compound, system, functional, remark, result
low-density a-InGaZnO4 (ρ = 5.53 g/cm³), "O atom (neighbours Ga at 1.83 Å (which has 4 O), Ga at 1.83 Å (4 O), In at 2.08 Å (5 O)), defect-free, quenched sample 4, 1 eV broadening, energy scale calibrated to ZnO's measured peak", r2SCAN with a full core hole, not checked against measurements; a learned potential made the glass, peak cross-section of the O K-edge absorption (the only peak) 1.17 Mb
a-In–Ga–Zn–O with cation ratio In:Ga:Zn = 1:2:1, "O atom (of a hydroxyl; neighbours Ga at 1.85 Å (which has 4 O), In at 2.11 Å (6 O); H at 1.003 Å; 1.0 Å from the defect) at interstitial H (charge +1; as a hydroxyl; nearest metals Ga at 2.5 Å, Ga at 2.5 Å, In at 2.6 Å, Ga at 2.9 Å and Ga at 3.3 Å), 1 eV broadening, energy scale calibrated to ZnO's measured peak", r2SCAN with half a core hole, not checked against measurements; a learned potential made the glass, peak cross-section of the O K-edge absorption (1st of 2 peaks) 0.64 Mb; peak cross-section of the O K-edge absorption (2nd of 2 peaks) 1.73 Mb